Simulation summary

Hf2Mn3Ge (R-3m) by r²SCAN => mean net atomic charge of Hf from Bader analysis 1.18 e, mean net atomic charge of Mn from Bader analysis -0.41 e, mean net atomic charge of Ge from Bader analysis -1.13 e
Rb2SnTe2 (Cmc21) by r2SCAN+rVV10 => mean net atomic charge of Rb from Bader analysis 0.78 e, mean net atomic charge of Sn from Bader analysis 0.44 e, mean net atomic charge of Te from Bader analysis -1.00 e
Y3IrPd2In3 (P-62m) by r²SCAN => mean net atomic charge of Y from Bader analysis 1.69 e, mean net atomic charge of Ir from Bader analysis -1.72 e, mean net atomic charge of Pd from Bader analysis -1.59 e, mean net atomic charge of In from Bader analysis -0.06 e
La2Ni3As (Fmmm) by r²SCAN => mean net atomic charge of La from Bader analysis 1.49 e, mean net atomic charge of Ni from Bader analysis -0.63 e, mean net atomic charge of As from Bader analysis -1.10 e